{"formula": "SrCa3Ag8", "sg": "C2", "xc": "r2SCAN meta-GGA", "average distance between Ca and its 16 nearest neighbours [Å]": 3.475, "average distance between Sr and its 16 nearest neighbours [Å]": 3.498}
{"formula": "LiInSi2O6", "sg": "C2/c", "case": "(001) surface, 5.1 Å film", "xc": "r²SCAN+D4", "IP [eV]": 6.23}
{"formula": "vesignieite BaH2Cu3V2O10", "sg": "C2/m", "case": "P on the O site (P(O)) (site 1 of 4), site fraction 1/20", "xc": "HSE06 hybrid DFT", "remark": "not the ground state; doubtful", "calculated largest spacing between adjacent energy levels near the Fermi level [eV]": 1.250}
{"formula": "BaAlSnH", "sg": "P3m1", "case": "(11-20) surface, 4.6 Å thin film", "xc": "r²SCAN+rVV10", "remark": "doubtful: it includes the strain energy of another functional's geometry", "E_surf [J/m²]": 0.87}
{"formula": "Pt5GaBi", "sg": "P4/mmm", "case": "Sn on the Bi site (Sn(Bi)), site fraction 1/4", "xc": "r2SCAN meta-GGA", "substitution energy [eV]": -1.10}
{"formula": "Al2S3", "sg": "C2/m", "case": "(100) surface, 22.3 Å thin film", "experimental value": "bulk Al2S3 (α, P61): band gap 4.1 eV (300 K)", "xc": "rev-vdW-DF2", "calculated smallest direct gap [eV]": 1.680}
{"formula": "HfSn3S2Se6", "sg": "Pm", "case": "As on the S site (As(S)) (next to 1 Hf and 2 Sn), site fraction 1/4", "xc": "r²SCAN+D3(BJ)", "calculated occupied-unoccupied gap [eV]": 0.000}
{"formula": "InBiO2", "sg": "R-3m", "xc": "HSEsol", "remark": "doubtful", "N(E) within ~0.4 eV of E_F [states/eV per atom]": 0.173}
{"formula": "VGaO3", "sg": "P63/mmc", "case": "(10-10) surface, 8.2 Å thin film", "xc": "HSE06 hybrid DFT", "remark": "doubtful: it includes the strain energy of another functional's geometry", "E_surf [J/m²]": 1.18}
{"formula": "Ca2BiAs", "sg": "P4/mmm", "case": "(110) surface, 10.0 Å thin film", "xc": "r2SCAN meta-GGA", "calculated E_gap [eV]": 0.00}
{"formula": "β1-K2UF6", "case": "(10-10) surface, 11.3 Å thin film", "xc": "HISS", "remark": "doubtful: it includes the strain energy of another functional's geometry", "E_surf [J/m²]": 0.30}
{"formula": "LaScPd2", "sg": "P4/mmm", "xc": "MACE-MPA-0 (machine-learned potential)", "incompressibility [GPa]": 72}
{"formula": "Sr3Zn8Ga3", "sg": "P-1", "case": "neutral vacant Ga site (Va(Ga)) (5-fold site), supercell size: 28 atoms", "xc": "HSE06 hybrid DFT", "N(E) within ~0.4 eV of E_F [states/eV per atom]": 0.333}
{"formula": "wolframite InNbO4", "case": "Ga on the Nb site (Ga(Nb)), site fraction 1/4", "xc": "HSE06 hybrid DFT", "a-axis length [Å]": 4.809, "b [Å]": 5.806, "c [Å]": 5.167, "average distance from the dopant site to its 6 nearest neighbors [Å]": 1.978, "per-atom volume change ΔV/V_0 [%]": 0.076}
{"formula": "SrNi2F6", "sg": "P-31m", "xc": "HSE12s", "calculated largest spacing between adjacent energy levels near the Fermi level [eV]": 7.495, "calculated occupied-unoccupied gap [eV]": 7.495, "largest local magnetic moment (spin contribution) [μ_B]": 1.835}
{"formula": "YHf4Co5", "sg": "P4/mmm", "case": "(101) surface, 9.2 Å thin film", "xc": "HSE12s", "WF [eV]": 3.69}
{"formula": "Al8C3N4", "sg": "R-3m", "case": "S substituting for N (site 2 of 2), 1 in 12", "xc": "MACE-MPA-0 (machine-learned potential)", "substitution energy [eV]": 2.22}
{"formula": "MgRh2PdB", "sg": "P4/mmm", "case": "neutral Rh-on-Mg antisite, 30-atom cell", "xc": "BEEF-vdW", "N(E) within ~0.4 eV of E_F [states/eV per atom]": 0.786}
{"formula": "In2S3", "sg": "Pbam", "case": "P on the S site (P(S)) (site 2 of 3), site fraction 1/24", "xc": "r²SCAN+D3(BJ)", "M_tot per cell [μ_B]": 1, "largest local magnetic moment (spin contribution) [μ_B]": 0.456}
{"formula": "Sr2Rh", "sg": "Fm-3m", "case": "(110) surface, 10.2 Å thin film", "xc": "optB88-vdW", "N(E) within ~0.2 eV of E_F [states/eV per atom]": 0.774}
{"formula": "Na2AgP", "sg": "Cmcm", "case": "Cd on the Na site (Cd(Na)), site fraction 1/16", "xc": "PBEsol+D3(BJ)", "remark": "doubtful: it includes the strain energy of another functional's geometry", "substitution energy [eV]": 1.17}
{"formula": "H4NI", "sg": "P4/nmm", "xc": "r²SCAN+SOC", "average electron effective mass [mₑ]": 0.31}
{"formula": "LiLa2FeO6", "sg": "R-3", "case": "Y on the La site (Y(La)), site fraction 1/8", "xc": "r2SCAN meta-GGA", "remark": "not the ground state", "calculated largest spacing between adjacent energy levels near the Fermi level [eV]": 1.228, "calculated occupied-unoccupied gap [eV]": 1.228}
{"formula": "Ti2SbS", "sg": "R3m", "case": "neutral Sb interstitial, 52-atom cell", "xc": "DFT-LDA", "N(E) within ~0.4 eV of E_F [states/eV per atom]": 0.764}